Simulation summary

the Cl_Se + V_Se pair on opposite faces of a free-standing 2H-MoSe2 monolayer was studied in DFT-HSE06 (remark: such sites, shapes and spins missed their lab check), where its net spin moment (charge +1) equals 0.0 μB, its distance from the Cl atom to its nearest neighbour, Mo (charge +1) equals 2.40 Å, its Bader charge of the Cl atom (charge +1) equals -0.56 e, its distance from the Cl atom to its nearest neighbour, Mo (charge 0) equals 2.41 Å, its Bader charge of the Cl atom (charge 0) equals -0.59 e and its net spin moment (charge -1) equals 2 μB. oxygen vacancy (V_O) close to the interface between amorphous La2O3 and amorphous HfO2 (site in the amorphous HfO2 film, 1.2 Å off interface 2, bonds to 3 hafnium and 1 lanthanum) was studied in DFT-HSE06 (remark: one site in one model), where its net spin moment (charge state +2) equals 0.00 μB and its shortest distance across the vacancy, Hf-Hf (charge state +2) equals 3.25 Å. Within DFT-HSE06, a P_Si substituent at a Si dangling-bond site with three C back-bonds near the Al2O3/4H-SiC(0001) interface (d = 0.9 Å into 4H-SiC, interface 1: Al2O3/Si-face 4H-SiC(0001)) (remark: one site in one model) is found to have a net spin moment (charge state -2) of 0.00 μB, a length of the P atom's shortest bond, to C (charge state -2) of 1.892 Å and an intrinsic atomic orbital (IAO) charge of the P atom (charge state -2) of 0.19 e. Within DFT-HSE06, interstitial-type O defect near the boundary of non-crystalline HfO2 on non-crystalline InGa3Zn2O8 (at a depth of 3.4 Å in amorphous HfO2 from interface 2, bonded to 2 Hf + 1 O for q = +2 and to 3 Hf for q = -2) (remark: one site in one model) is found to have a net spin moment (charge state +1) of 1 μB, a length of the O atom's shortest bond, to O (charge state +1) of 1.287 Å, an intrinsic atomic orbital (IAO) charge of the O atom (charge state +1) of -0.20 e and a largest Hirshfeld spin of one atom, on O (charge state +1) of 0.45 μB. Within RPBE-D3(0) on r2SCAN+rVV10 geometries, one Br atom on free-standing monolayer h-BN with a vacancy cluster of one B and its three nearest neighbours (at the transition state for permeation) (remark: bonds of the sheet break open) is found to have a net spin moment of 1 μB. Zn on In's site beside a vacancy of Se in free-standing monolayer InSe was studied in DFT-HSE06 (remark: such sites, shapes and spins missed their lab check), where its net spin moment (charge +1) equals 0.0 μB, its distance from the Zn atom to its nearest neighbour, Se (charge +1) equals 2.43 Å, its Bader charge of the Zn atom (charge +1) equals 0.52 e, its net spin moment (charge 0) equals 1 μB, its distance from the Zn atom to its nearest neighbour, Se (charge 0) equals 2.44 Å and its Bader charge of the Zn atom (charge 0) equals 0.51 e. one H2 molecule on free-standing trigonal-prismatic (1H) monolayer MoS2 with a vacancy cluster of one Mo and all six surrounding S (at the vdW adsorption minimum) was studied in HSE06-D3(BJ) on r2SCAN+rVV10 geometries (remark: the molecule can also react with the sheet), where its net spin moment equals 6 μB, its size of the largest atomic moment that opposes the main one (in its PAW sphere) equals 0.20 μB, its size of the largest atomic moment (in its PAW sphere) equals 1.12 μB and its theoretical gap between the filled and empty levels at Γ (in a periodic sheet of 74 atoms) equals 0.69 eV. Within DFT-HSE06, a Si vacancy with added H near the interface of pseudomorphic Si0.75Ge0.25 on Si(001) (at a depth of 3.4 Å in the Si from interface 1) (remark: one site in one model) is found to have a net spin moment (charge state -2) of 1 μB, a length of the H atom's shortest bond, to Si (charge state -2) of 1.489 Å, an intrinsic atomic orbital (IAO) charge of the H atom (charge state -2) of -0.06 e and a largest Hirshfeld spin of one atom, on Si (charge state -2) of 0.23 μB. an N dangling bond (two Si back-bonds) carrying added H in the interface region of Si3N4 on polar GaN (1.8 Å inside the a-Si3N4 layer, measured from interface 2 with the N-face (000-1) of GaN) was studied in DFT-HSE06 (remark: one site in one model), where its net spin moment (charge state 0) equals 0.00 μB. a complex of one oxygen vacancy and 2 hydrogen atoms near the interface of orthorhombic-phase Hf0.5Zr0.5O2(100) on amorphous SiO2 (d = 1.8 Å from interface 1, in the o-Hf0.5Zr0.5O2 region) was studied in DFT-HSE06 (remark: one site in one model), where its net spin moment (charge state -2) equals 0.00 μB. Within DFT-HSE06, a regular O atom (as a self-trapping site) near the interface of amorphous HfO2 on amorphous SiO2 (a-HfO2 side, 4.6 Å from interface 2, site with 2 Hf nearest neighbors) (remark: one site in one model; the defect moves or rebonds away from this site) is found to have a net spin moment (charge state +3) of 1 μB and a largest Hirshfeld spin of one atom, on O (charge state +3) of 0.49 μB. Within DFT-HSE06, a Ga vacancy with added 2 H near the interface of amorphous Al2O3 on amorphous InGaZnO4 (2.2 Å into the amorphous InGaZnO4 from interface 1) (remark: one site in one model) is found to have a net spin moment (charge state 0) of 1 μB and a largest Hirshfeld spin of one atom, on O (charge state 0) of 0.56 μB. a Ge monovacancy near the interface between HfO2 and Ge(001) (3.2 Å inside the Ge from Ge/HfO2 interface 1 (top (001) face of Ge), site with 4 bonds to Ge) was studied in DFT-HSE06 (remark: one site in one model), where its net spin moment (charge state +3) equals 1 μB, its shortest distance across the vacancy, Ge-Ge (charge state +3) equals 3.60 Å and its largest Hirshfeld spin of one atom, on Ge (charge state +3) equals 0.25 μB. Within DFT-HSE06, N_Si + H near the SiO2/Si(001) interface (model 3) (within non-crystalline SiO2, 0.8 Å from interface no. 1) (remark: one site in one model) is found to have a net spin moment (charge state 0) of 0.00 μB. Within rev-vdW-DF2 on r2SCAN+rVV10 geometries, a single Cl atom on freestanding 1L h-BN with one V_N defect (through-sheet diffusion saddle point, relaxed defect differs above and below, one side chosen as upper) is found to have a net spin moment of 0.00 μB, a size of the largest atomic moment that opposes the main one (in its PAW sphere) of 0.32 μB and a size of the largest atomic moment (in its PAW sphere) of 0.32 μB. V_N near the Si3N4/Al0.25Ga0.75N interface on the polar faces of Al0.25Ga0.75N (1.5 Å inside a-Si3N4, from interface 1, the metal face (0001) of Al0.25Ga0.75N against Si3N4, site with 1 Ga + 2 Si neighbours) was studied in DFT-HSE06 (remark: one site in one model; the defect moves or rebonds away from this site), where its net spin moment (charge state +1) equals 0.00 μB and its shortest distance across the vacancy, Si-Si (charge state +1) equals 2.47 Å. Within DFT-HSE06, interstitial-type O defect near the boundary of non-crystalline HfO2 on non-crystalline InGaZnO4 (3.2 Å into the amorphous HfO2 from interface 2, bonded to 1 Hf + 1 O at charge +2, bonded to 1 Ga + 2 In + 1 Zn at charge -2) (remark: one site in one model; the defect moves or rebonds away from this site) is found to have a net spin moment (charge state 0) of 0.00 μB, a length of the O atom's shortest bond, to Hf (charge state 0) of 2.008 Å and an intrinsic atomic orbital (IAO) charge of the O atom (charge state 0) of -0.85 e. Within DFT-HSE06, substitutional La at the Si site near the interface between SiO2 and the polar faces of 4H-SiC (C-coordinated site (CN = 4) in 4H-SiC, d = 0.9 Å from interface 2, (000-1) C face in contact with SiO2) (remark: one site in one model) is found to have a net spin moment (charge state -1) of 0.00 μB, a length of the La atom's shortest bond, to C (charge state -1) of 2.364 Å and an intrinsic atomic orbital (IAO) charge of the La atom (charge state -1) of 0.70 e. Within DFT-HSE06, a regular As-As bond near the interface of Al2O3 on As-terminated GaAs(001) (1.0 Å into the GaAs from interface 1, the upper As-terminated (001) face of GaAs against Al2O3, at a site bonded to 1 As + 2 Ga) (remark: one site in one model) is found to have a net spin moment (charge state -1) of 1 μB, a shortest distance across the site, As-As (charge state -1) of 3.20 Å and a largest Hirshfeld spin of one atom, on As (charge state -1) of 0.52 μB. a near-interface Si vacancy bearing 3 H atoms in the Si3N4/Si(001) stack (at a depth of 1.2 Å in the Si from interface 1) was studied in DFT-HSE06 (remark: one site in one model), where its net spin moment (charge state -1) equals 0.00 μB. Within DFT-HSE06, oxygen-vacancy–hydrogen complex near the interface of an amorphous Al2O3 film on amorphous SiO2 (within non-crystalline Al2O3, 1.2 Å from interface no. 2) (remark: one site in one model) is found to have a net spin moment (charge state -1) of 0.00 μB, a length of the H atom's shortest bond, to Al (charge state -1) of 1.616 Å and an intrinsic atomic orbital (IAO) charge of the H atom (charge state -1) of -0.26 e. Within DFT-HSE06, a Ga dangling bond (backed by three N) with added NH2 near the interface of Al2O3 on Al0.25Ga0.75N(0001) (distance from interface 1 0.8 Å, within Al0.25Ga0.75N, (0001) Ga-face in contact with Al2O3) (remark: one site in one model; the passivant also bonds to other atoms; its depth differs with its charge) is found to have a net spin moment (charge state +2) of 0.00 μB. Within DFT-HSE06, interstitial-type In defect near the boundary of non-crystalline HfO2 on non-crystalline In3GaZn2O8 (d = 0.5 Å into a-HfO2 (interface 1), coordination 5 O for charge +3 and 5 O + 1 Zn for charge +1) (remark: one site in one model; the defect moves or rebonds away from this site) is found to have a net spin moment (charge state +2) of 1 μB, a length of the In atom's shortest bond, to O (charge state +2) of 2.035 Å, an intrinsic atomic orbital (IAO) charge of the In atom (charge state +2) of 0.96 e and a largest Hirshfeld spin of one atom, on Zn (charge state +2) of 0.22 μB. a Si dangling bond (backed by three Si) with added Cl near the interface of Al2O3 on Si(001) (0.6 Å into the Si from interface 2, the lower (001) face of Si against Al2O3) was studied in DFT-HSE06 (remark: one site in one model), where its net spin moment (charge state 0) equals 0.00 μB, its length of the Cl atom's shortest bond, to Si (charge state 0) equals 2.087 Å and its intrinsic atomic orbital (IAO) charge of the Cl atom (charge state 0) equals -0.23 e. Fe substitutional at the Zr site of freestanding single-layer 1T-ZrSe2 was studied in DFT-HSE06 (remark: such sites, shapes and spins missed their lab check), where its net spin moment (charge -1) equals 5 μB, its distance from the Fe atom to its nearest neighbour, Se (charge -1) equals 2.63 Å, its Bader charge of the Fe atom (charge -1) equals 1.24 e, its net spin moment (charge -2) equals 4 μB, its distance from the Fe atom to its nearest neighbour, Se (charge -2) equals 2.67 Å and its Bader charge of the Fe atom (charge -2) equals 1.07 e. C on O's site with added H near the interface of amorphous SiO2 on amorphous InGaZnO4 (6.4 Å into the amorphous InGaZnO4 from interface 2) was studied in DFT-HSE06 (remark: one site in one model; its depth differs with its charge), where its net spin moment (charge state +6) equals 1 μB and its largest Hirshfeld spin of one atom, on O (charge state +6) equals 0.65 μB. Within DFT-HSE06, an O vacancy near the interface between amorphous Al2O3 and bixbyite In2O3(001), Al2O3 on top (a-Al2O3 side, 4.1 Å from interface 2, site with 3 Al nearest neighbors) (remark: one site in one model) is found to have a net spin moment (charge state +1) of 1 μB, a shortest distance across the vacancy, Al-Al (charge state +1) of 2.98 Å and a largest Hirshfeld spin of one atom, on Al (charge state +1) of 0.29 μB. Mg on Al's site near the interface of amorphous Al2O3 on amorphous InGa3Zn2O8 (0.0 Å into the amorphous InGa3Zn2O8 from interface 1, at a site bonded to 5 O) was studied in DFT-HSE06 (remark: one site in one model), where its net spin moment (charge state 0) equals 1 μB, its length of the Mg atom's shortest bond, to O (charge state 0) equals 1.870 Å, its intrinsic atomic orbital (IAO) charge of the Mg atom (charge state 0) equals 1.70 e and its largest Hirshfeld spin of one atom, on O (charge state 0) equals 0.49 μB. Within DFT-HSE06, free-standing GaSe monolayer with an Pt adatom (remark: such sites, shapes and spins missed their lab check) is found to have a net spin moment (charge +1) of 1 μB, a distance from the Pt atom to its nearest neighbour, Se (charge +1) of 2.29 Å, a Bader charge of the Pt atom (charge +1) of -0.39 e, a net spin moment (charge 0) of 0.0 μB, a distance from the Pt atom to its nearest neighbour, Ga (charge 0) of 2.32 Å and a Bader charge of the Pt atom (charge 0) of -0.48 e. Within DFT-HSE06, a Ge dangling bond (backed by two Ge and one Si) with B in place of the Ge near the interface of SiO2 on relaxed Si0.25Ge0.75(001) (at a depth of 0.5 Å in the Si0.25Ge0.75 from interface 2) (remark: one site in one model) is found to have a net spin moment (charge state 0) of 0.00 μB, a length of the B atom's shortest bond, to Si (charge state 0) of 2.005 Å and an intrinsic atomic orbital (IAO) charge of the B atom (charge state 0) of -0.39 e. a (V_O + 2H) defect near the interface of HfO2 with the Si(001) substrate (6.5 Å from the upper (001) face of Si, interface 1, into amorphous HfO2) was studied in DFT-HSE06 (remark: one site in one model), where its net spin moment (charge state +2) equals 0.00 μB. Within DFT-HSE06, V_Ga near the Al2SiO5/(0001)-oriented GaN interface (1.5 Å into GaN from interface 2, N-polarity (000-1) face of GaN touching Al2SiO5, 4 bonds to N) (remark: one site in one model) is found to have a net spin moment (charge state 0) of 3 μB, a shortest distance across the vacancy, N-N (charge state 0) of 3.37 Å and a largest Hirshfeld spin of one atom, on N (charge state 0) of 0.77 μB.